According to ωB97X-D3(BJ), the In(CH₃)₃ + SnCl₄ → In(CH₃)₂Cl + Sn(CH₃)Cl₃ ligand-exchange transition state in the gas phase (singlet reaction channel) has an interatomic distance R(In-C) of the cleaving bond of 2.22 Å, a Mayer bond order for the In-C bond being cleaved of 0.77, an interatomic distance R(Sn-Cl) of the cleaving bond of 2.34 Å, a Mayer bond order for the Sn-Cl bond being cleaved of 0.84, a bond-forming In···Cl distance of 2.74 Å and an In–Cl Mayer bond order (forming bond) of 0.24.
According to HSE06, the F–Pt complex (Fᵢ–Pt_Si) in diamond cubic Si (Fd3̄m) (overall spin moment 0 μB when the defect charge is +1, 1 μB when it is 0, metastable arrangement when it is 0) (remark: it has rearranged away from the named sites; such energies were too low in their lab check) has a vertical optical emission energy, conduction band to defect, charge +1 before capture of 0.20 eV, a vertical optical transition energy for electron ionization at q = 0 of 0.36 eV, a vertical optical emission energy, defect to valence band, charge 0 before capture of 0.78 eV and a vertical absorption energy for exciting a valence band electron to the defect at charge +1 of 0.94 eV.